First-principles data

r2SCAN meta-GGA predicts that an O atom (bonded to 2 In and 2 Ga; to 1 In and 2 Ga without the defect; 2.27 Å from the defect) at an O vacancy with one H 3.2 Å away (charge -1; as H on metal; the missing O was bonded to 1 In and 2 Ga; the metals nearest to the vacant site are In at 1.7 Å, Ga at 1.7 Å, Ga at 2.2 Å, Ga at 2.6 Å and Ga at 3.5 Å) in non-crystalline In-Ga oxide of metal composition In:Ga = 1:1 (remark: not checked against measurements; a learned potential made the glass; metals trap two of the electrons, and in HSE06 such forms are almost never as stable as charge +1; includes a lasting rearrangement of the glass; without the cell's charged background, about 0.2 eV higher per unit of positive charge; with the core hole its sign may differ) has an O 1s XPS binding energy shift (initial-state approximation) referenced to the mean of all O sites in the defect-free film of -0.33 eV and an initial-state ΔBE(O 1s) vs. the same atom without the defect of -0.25 eV.
DFT (PBEsol) predicts that the band of the rock of CH2 bonded to O and Ru (mixed with the twist of CH2 bonded to O and Ru; one mode per cell) at the reacting site after the step OMe* → H2C=O* + H* (earlier: OMe is adsorbed alone) on bare Ru(0001) surface (1.0 nm² surface cell) (remark: not checked against measurements; the product may have lower forms) has a per-cell infrared absorption intensity for light polarized normal to the surface of 0.0 km/mol.
r2SCAN+rVV10 + harmonic transition-state theory on rescaled rev-vdW-DF2 geometries and vibrations gives inward diffusion of Cl at the Al-terminated γ-TiAl(110) surface (indices of the four-atom cell, 1.5 Cl atoms/nm², from its most stable site up to 2.15 Å deep to that 2.15 to 5 Å deep) (remark: not checked against measurements; the slab may have a lower magnetic state; metastable, as a structure with a displaced host atom lies lower; a lower minimum on the outer side makes the barrier from there higher; the saddle leads to a state with a displaced host atom) a log₁₀ rate constant (s⁻¹) at 200 °C of -8.1, a log₁₀ rate constant (s⁻¹) at 300 °C of -4.4 and a log₁₀ rate constant (s⁻¹) at 400 °C of -1.8.
r2SCAN meta-GGA gives a Ga atom (bonded to 4 O; 3.87 Å from the defect) at an O vacancy (charge 0; the missing O was bonded to 1 In, 1 Ga and 1 Zn; nearest metals In at 1.8 Å, Ga at 2.5 Å, Zn at 2.6 Å, Zn at 2.7 Å and In at 3.3 Å) in amorphous indium gallium zinc oxide with an atomic ratio of In:Ga:Zn = 3:2:1 (remark: such values missed their lab check; a learned potential made the glass; it may ionize in a larger cell) a C_Q (e²qQ/h) of ⁷¹Ga of 10.4 MHz and a quadrupolar asymmetry parameter ηQ of 0.79.
PBEsol ΔSCF on r2SCAN+rVV10 geometries gives a C atom (bonded to 3 H and C; C-C 1.52 Å) of intact adsorbed SiH3(NiPr2) on pristine GaN (10-10) facet (areal coverage of 1.01 per square nanometer) (remark: its lab check passed, but had no case like this; at best metastable, as a reacted form is lower) a C 1s binding energy (referenced to the vacuum level of the adsorbate-free surface, calibrated to one measured line) of 290.00 eV.
r2SCAN meta-GGA gives vacancy-assisted Ga migration in molybdenum monophosphide (space group P-6m2, #187) (substitutional on the Mo site, paired with V_Mo) (remark: not checked against measurements; a structure wasn't relaxed in its final electronic state; activation energies built on it missed their lab check) an Em in the (001) plane of 3.82 eV, an upper bound on the migration barrier for three-dimensional diffusion of 5.07 eV and a highest transition-state energy among the impurity hops, referenced to the ground-state impurity–vacancy complex of 3.82 eV.
HSE06 hybrid DFT predicts that interstitial B in ceria (CeO2) (space group Fm-3m) (remark: a lower state may be missing; a further charge may be stable; this method missed its lab check) has an upper limit of the stable charge-state range of 3 e and a minimum stable charge q_min of 0.00 e.
r2SCAN ΔSCF on r2SCAN+rVV10 geometries gives a C atom (in C3H7O; bonded to H, O and 2 C) of reacted acetone (turned into C3H7O (with H from the slab, on Si)) on Si(111), with one H on each top Si atom (coverage 0.87 per nm²) (remark: other products may be lower) a C 1s binding energy (referenced to the vacuum level of the adsorbate-free surface, calibrated to one measured line) of 290.97 eV.
r2SCAN+rVV10//rev-vdW-DF2 gives the reaction SiH3N(CH3)2* → SiH2N(CH3)2* + H* on Si-terminated tetragonal MoSi2(112) precovered with 3.6 (Cp) per nm² (supercell area of 1.65 nm²) (remark: the same calculation in rev-vdW-DF2 missed its lab check on clean surfaces' barriers; the layer rearranges into a higher form than its reference, and a lower one may exist; the search may have missed a lower arrangement of the layer) an ETS − EIS, with the adsorbed reactant as initial state of 1.09 eV and an ETS − E(gas-phase reactant) of 0.65 eV.
LDA on rescaled PBEsol geometries gives a kink in the A-type step on the (111) surface of aluminium (space group Fm-3m, #225) (calculated on vicinal (15 13 23) with 9.3 Å wide terraces and a kink–kink distance of 12.8 Å, no reconstruction) (remark: the same calculation in r2SCAN+rVV10 missed its lab check; not converged with the slab's thickness or the k-mesh) an energy cost of forming a single kink of 79 meV, an average distance between independent, thermally generated kinks as estimated at 25 °C of 3.3 nm, an average distance between independent, thermally generated kinks as estimated at 200 °C of 1.3 nm and an average distance between independent, thermally generated kinks as estimated at 400 °C of 0.83 nm.
HSE06 (relaxed in HSE06) gives an O vacancy holding one H in amorphous In-Ga-Sn oxide (In:Ga:Sn = 1:1:1) (Fermi level at the conduction band minimum, against ½O2 and ½H2) (remark: a learned potential made the glass; not checked against measurements) a standard deviation of the defect formation energy across sites (q = +1) of 0.22 eV.
DFT (PBEsol) gives Cu diffusing along the Σ7 (321) grain boundary with symmetric tilt about [-111] in face-centred cubic Ir (remark: the same calculation in r2SCAN missed its lab check) a segregation energy from the energetically most favorable site in bulk iridium (negative if exothermic) of -0.16 eV.
DFT-LDA gives monolayer α-In2Se3-type GaInSe3 whose planes run Se, Ga, Se, In, Se from the bottom (polar form: fourfold metal down, structure: reversed, fourfold metal up, lattice of the polar form) (remark: not checked against measurements) a VBM relative to the vacuum level above of -5.333 eV and a conduction band edge with respect to the vacuum level above the slab of -4.289 eV.
PBEsol (partly with r2SCAN force constants) + T-matrix and Boltzmann transport predicts that a Fe_Al center in aluminium antimonide (space group F-43m, #216) (charge q = 0, 2S = 5, n_def = 1×10²⁰ cm⁻³) (remark: the same calculation in r2SCAN missed its lab check; leaves out scattering by the defect's spin or reorientation) has a lattice thermal conductivity κL at 200 K of 39.0 W/m·K, a lattice thermal conductivity κL at 400 K of 20.6 W/m·K and a lattice thermal conductivity κL at 600 K of 13.7 W/m·K.
r2SCAN meta-GGA predicts that the V_Si–Br complex in iridium monosilicide (space group Pnma, #62) (Br coordination: 6 Ir + 4 Si, vacancy E_f included, Br ref.: HBr with H2 evolved, Si ref.: pure element) (remark: not checked against measurements) has a solution energy E_sol excluding zero-point energy of 4.58 eV and a solution energy E_sol including zero-point energy of 4.59 eV.
HISS predicts that H_i near the o-HfO2(100)/a-Al2O3 interface (3.6 Å into the amorphous Al2O3 from interface 1, bonded to 1 O at charge +1, bonded to 2 Al at charge -1, Fermi level at the VBM of orthorhombic HfO2, against H2 molecules) (remark: one site in one model; includes a wider rearrangement of the stack; not checked against measurements) has a formation energy (q = +1) of -3.71 eV.
HSE06 on r2SCAN geometries predicts that the O atom (of those within 4 Å) whose 1s level changes most at an O vacancy holding one H (charge -1; with two electrons trapped on metals) in non-crystalline Ga-Zn oxide of metal composition Ga:Zn = 2:1 (remark: such values missed their lab check; a learned potential made the glass; some sites may ionize in a larger cell; some sites include a lasting rearrangement of the glass) has a mean absolute ¹⁷O NQCC (C_Q) of 26 oxygen sites of 5.01 MHz, a 26-site minimum of the magnitude of C_Q = eQV_zz/h for O-17 of 2.39 MHz, a largest absolute ¹⁷O NQCC (C_Q) of 26 oxygen sites of 6.29 MHz, a 1σ spread in the magnitude of C_Q(¹⁷O) across 26 sites of 1.02 MHz, a ¹⁷O NMR quadrupolar coupling magnitude abs(C_Q), averaged over the 11 sites with 2 O–Ga and 1 O–Zn bonds each of 5.38 MHz and a ¹⁷O NMR quadrupolar coupling magnitude abs(C_Q), averaged over the 3 sites with 2 O–Ga and 2 O–Zn bonds each of 3.32 MHz.
ωB97M-V/SMD//B3LYP-D4 predicts that the aqueous oxidation of the Si-Si bond of SiH(OSiH3)(SiH3)-SiH3 (a cluster model of silicon's native oxide) by ClO⁻ (3 further explicit waters, etchant at 1 mol/L, one-step oxidation) (remark: this method missed its lab check; only the oxidant's O transfer was searched, and its Cl transfer may be much faster) has an overall free-energy barrier ΔG‡ (25 °C, largest climb from the reactants or any earlier minimum) of 43.0 kJ mol⁻¹, a log10 of the Eyring rate constant per bond (s⁻¹) at 25 °C and 1 M etchant of 5.3 and a dilute-limit log k at 25 °C (k = second-order Eyring rate constant per bond in M⁻¹ s⁻¹) of 5.3.
r2SCAN meta-GGA predicts that an O atom (neighbours In at 2.12 Å (which has 5 O), In at 2.23 Å (6 O), In at 2.40 Å (6 O), In at 2.43 Å (6 O); 1.73 Å from the defect) at an O vacancy with one H 4.1 Å away (charge +1; as H on metal; the missing O was bonded to 4 In; the metals nearest to the vacant site are In at 2.2 Å, In at 2.3 Å, In at 2.5 Å, In at 2.7 Å and Zn at 2.9 Å) in amorphous In-Zn oxide (In:Zn = 5:1) (remark: such values missed their lab check; a learned potential made the glass; the sign means little, as η is near 1) has a ¹⁷O quadrupole coupling C_Q (eQV_zz/h) of 1.40 MHz and a quadrupolar asymmetry parameter ηQ of 0.82.
r2SCAN+rVV10 predicts that the reaction Nb-O + H2 → Nb-H + H-O of one molecule with one Nb-O bond in amorphous Nb2O5 (at one 3.99 Å bond picked for a low transition state, with the attacked Nb bonded to 6 O, and the leaving O to 2 Nb at angles of 55° and 167° to the bond) (remark: this method missed its lab check on reaction energies; a learned potential made the glass; other bonds change too; the search is unsure in glasses with a metal; reducing the cations instead may be far more favourable; the attacked bond doesn't fully break; counted from a lower form of the glass) has a reaction free energy (25 °C, 1 bar of each gas) of 0.79 eV, a reaction free energy (400 °C, 1 bar of each gas) of 1.27 eV and a reaction free energy (900 °C, 1 bar of each gas) of 1.90 eV.
PBEsol on r2SCAN+rVV10 geometries predicts that the 8-formula-unit perovskite CaTiO3 cell containing 1 Sc in place of Ti and 1 H on interstitial sites (zero-stress geometry in P1, lowest-energy atomic arrangement found, axes chosen so that apc ≤ bpc ≤ cpc) (remark: not checked against measurements) has an average BEC of Ca along a of 2.40 e, a mean Born charge of calcium in the b direction of 2.43 e, an average dynamical effective charge of calcium in the c direction of 2.48 e, an average BEC of Ti along a of 6.59 e, a mean Born charge of titanium in the b direction of 6.20 e and an average dynamical effective charge of titanium in the c direction of 6.19 e.
DFT-LDA gives a perovskite cell of 8 SrHfO3 units with co-substitution of 1 Hf by In and 1 O by F (0 K clamped monodomain response, lowest-energy atomic arrangement found, zero-stress geometry in P1, axes apc ≤ bpc ≤ cpc) (remark: the same calculation in r2SCAN+rVV10 missed its lab check) a smallest eigenvalue of the static dielectric tensor of 22.1, a middle eigenvalue of the static dielectric tensor of 24.6 and a static dielectric constant κ along the highest-permittivity principal axis of 27.1.
PBE0-D3(BJ) on r2SCAN+rVV10 geometries predicts that one HCl molecule in ordinary-density a-SiO2 constructed with a bond-switching algorithm (at the minimum-energy site of one simulation cell, centre 3.19 Å from the closest atom of the guest-free glass, closest contact H···O = 1.95 Å) (remark: not checked against measurements; the glass is a bond-switching model) has an insertion energy (from the gas phase, negative when bound) of -0.43 eV.
PBEsol on rescaled r2SCAN geometries gives the V_C–He complex in tungsten monocarbide (space group P-6m2, #187) (He with 4 W and 1 C neighbors, including vacancy formation, chemical potentials from gaseous He and pure C) (remark: not checked against measurements) a solution energy E_sol excluding zero-point energy of 6.34 eV and a dissolution energy with r2SCAN zero-point correction of 6.43 eV.
r2SCAN+rVV10 predicts that the band of the Ti-N stretch of N bonded to Mo and five Ti (one mode per cell) at the reacting site after the step MoO2Cl2 → MoO2Cl* + Cl* on bare TiN(100) (1.2 nm² cell) (remark: not checked against measurements; the product may have lower forms) has a per-cell infrared absorption intensity for light polarized normal to the surface of 0.0 km/mol.
HSE06 on r2SCAN geometries predicts that an O atom (bonded to 1 Ga and 2 Zn at 1.82 to 1.99 Å) in non-crystalline Ga-Zn oxide of metal composition Ga:Zn = 1:2 (no defects, quench #6) (remark: such values missed their lab check; a learned potential made the glass) has a ¹⁷O quadrupole coupling C_Q (eQV_zz/h) of 4.52 MHz.
ωB97M-V/SMD//B3LYP-D4 gives In-As bond breaking by HF(aq) in InAs modeled as an In(OH)2(H2O)-AsH2 cluster (1 M etchant, 4 more waters treated explicitly, bond from the metal to the incoming group forms first) (remark: this method missed its lab check; the metal has fewer neighbors than in many solids, so may react far more easily than its film; the metal may hold too few waters; ωB97M-V's barriers on metals are below measured ones) a gas-phase electronic energy component of the Gibbs free energy of activation at 25 °C of 141.4 kJ mol⁻¹, a continuum solvation contribution to the Gibbs energy of activation at 25 °C of -28.0 kJ mol⁻¹, a ZPE contribution to ΔG‡ at 25 °C of -15.4 kJ mol⁻¹, a thermal contribution to the activation enthalpy (excluding zero-point energy) at 25 °C of -1.8 kJ mol⁻¹ and an entropy correction (-TΔS) to the Gibbs activation energy at 25 °C of 4.2 kJ mol⁻¹.
r2SCAN on r2SCAN+rVV10 geometries gives a C atom (in C4H10N; bonded to 2 H, N and C; one of 2 alike) of the adsorbed product of the step SiH2(NEt2)2 → SiH2(NEt2)* + NEt2* on pristine (10-10)-oriented slab of wurtzite-phase ZnO (areal coverage of 0.75 per square nanometer) (remark: the product may have lower forms) a C Bader charge (ground state) of 0.37 e, a Bader charge on C in the core-hole state, including the charge of the hole of -0.73 e, a gain in QTAIM electron population of the adsorbate due to the core hole (exaggerates the charge transfer) of 0.22 and a spread of initial-state C 1s binding-energy shifts over like sites (maximum minus minimum) of 0.32 eV.
TASK on r2SCAN geometries predicts that diamond (space group Fd-3m) doped with 3.12 at.% substitutional nitrogen on carbon sites (5.5×10²¹ atoms/cm³) (neutral impurities periodically arranged on sites of 3m symmetry, undoped crystal's r2SCAN cell dimensions, no spin-orbit interaction) (remark: not checked against measurements; the conduction band edge is ill-defined) has a doping-induced shift of the lowest level of the split conduction band edge (minority spin) of -0.491 eV, a spectral weight carried by the lowest level split from the bottom of the conduction band, for minority spin of 66 %, an energy shift on doping of the second-lowest component of the split conduction band minimum in the minority-spin channel of 0.401 eV and a spectral weight of the second-lowest-energy component of the split conduction band minimum in the minority-spin channel of 23 %.
r2SCAN meta-GGA gives a V_S center in cubic zinc monosulfide (spin-polarized, total moment 0 μB at charge state 0 and 1 μB at charge state -1) (remark: from an extrapolated curve; such barriers missed their lab check, and real ones can be far lower) an Eb (Marcus), electron capture, q = 0 of 0.09 eV and a Marcus barrier for valence-band hole capture by the -1 charge state of 0.98 eV.
r2SCAN+rVV10 gives the short-circuited Mo(110)/Pca2_1-ZrO2(001)/Mo(110) heterostructure (8 cation planes thick, bcc Mo strained to fit the film, abrupt single-domain model, polarization counted from cubic fluorite, with 1 O added for each outermost cation at its top interface, polarized away from the top interface) (remark: not checked against measurements; an energy is sensitive to the k-mesh; includes any change in the interface's reconstruction) an O insertion energy at the stoichiometric interface (μO from O2 at 0 K, no correction applied) of -4.02 eV per O added.
G0W0@ωB97X-D3(BJ)//ωB97X-D3(BJ) predicts that gaseous GaH2(NiPr2) (name: (diisopropylamido)dihydridogallium) (remark: not checked against measurements) has a BE of occupied level 8 (levels counted from the highest, degeneracies grouped) of 13.6 eV, a BE of occupied level 9 (levels counted from the highest, degeneracies grouped) of 14.2 eV, a BE of occupied level 10 (levels counted from the highest, degeneracies grouped) of 14.8 eV, a BE of occupied level 11 (levels counted from the highest, degeneracies grouped) of 14.9 eV, a BE of occupied level 12 (levels counted from the highest, degeneracies grouped) of 15.6 eV and a BE of occupied level 13 (levels counted from the highest, degeneracies grouped) of 16.6 eV.